First-principles data

Task: estimate the BEEF-vdW on rescaled rev-vdW-DF2 geometries result for a substitutional C impurity at a lattice site 4.2 Å beneath the (0001) surface of Ru (optimized geometry has C off its nominal site) (remark: the same calculation in rev-vdW-DF2 missed its lab check on pure metals).
Answer: E$_{sub}$ (C from CH$_{4}$(g) − 2 H$_{2}$(g), Ru to Ru(s)) 4.52 eV

Q: What does RPBE on rescaled r2SCAN geometries give for a substrate-free layer, 1.19 nm thick, parallel to the (111) plane of cubic zirconium nitride (ZrN) in Fm-3m (9 atomic layers, symmetric Zr termination)?
A: The largest atomic moment, m$_{max}$ is 0.33 μB, the min. on-site moment μ$_{min}$ (negative if antiparallel to μ$_{max}$) is -0.04 μB and the net magnetic moment per 9-atom cell (sum of atomic moments) is 0.66 μB.

Task: estimate the DFT-HSE06 result for substitutional boron on the silicon site in 4H-SiC (4H polytype, charge 0, spin 1/2, on the hexagonal site of Si, about Cs symmetry, nucleus: Si with 4 C at 1.86 to 1.89 Å, 1.86 Å from the atom with the most spin) (remark: the isotropic part lacks core polarization).
Answer: smallest-magnitude principal value of the ²⁹Si hyperfine tensor 25.0 MHz, ²⁹Si A-tensor principal component of second-largest magnitude 25.2 MHz and largest-magnitude principal value of the ²⁹Si hyperfine tensor 26.9 MHz

Q: What does rev-vdW-DF2//PBE0-D3(BJ) give for the gas-phase reaction cyclo[C(CH2CH3)CH2CH2CH2CH2CH] → cyclo[C(CH2)CH2CH2CH2CH2CH] + CH3?
A: The enthalpy change for the reaction at 298 K is 303.0 kJ/mol.

Q: What does rev-vdW-DF2//r2SCAN+rVV10 give for the reaction phenol → C6H5O* + H* (by C-H scission) on Cu (111), bare (0.88 nm² supercell) (remark: r2SCAN+rVV10 missed its lab check on barriers)?
A: The activation barrier from the adsorbed state is 1.51 eV and the E$_{TS}$ − E(separated reactants) is 0.85 eV.

Q: What does r2SCAN on r2SCAN+rVV10 geometries give for an F atom (bonded to Hf; one of 4 alike) of gaseous hafnium tetrafluoride (HfF4) (molecule in vacuo)?
A: The ground-state QTAIM charge of F is -0.67 e and the QTAIM charge of F in the presence of the core hole, including the hole's charge is 0.08 e.

Task: estimate the r2SCAN+SOC result for orthorhombic niobium ruthenium phosphide (NbRuP) in Pnma (r2SCAN-optimized geometry with lattice parameters b < a < c).
Answer: resistivity–mean free path product for transport along a, constant-λ approximation 37.6 ×10⁻¹⁶ Ω m², product of bulk resistivity and electron mean free path for current along b, with constant mean free path 32.7 ×10⁻¹⁶ Ω m², (ρ₀λ)_c, constant mean free path 67.6 ×10⁻¹⁶ Ω m² and constant-mean-free-path ρλ (harmonic mean over the three principal axes) 41.7 ×10⁻¹⁶ Ω m²

Q: What does ωB97X-D3(BJ) give for the pre-reaction complex of the gas-phase protolysis Al(C$_{2}$H$_{5}$)$_{3}$ + CH$_{3}$OH → Al(C$_{2}$H$_{5}$)$_{2}$(CH$_{3}$O) + C$_{2}$H$_{6}$ (calculated as a singlet)?
A: The ΔS(298 K, 1 bar) relative to separated reactants is -165.5 J/(mol K) and the Hirshfeld fragment charge (first reactant) is -0.28 e.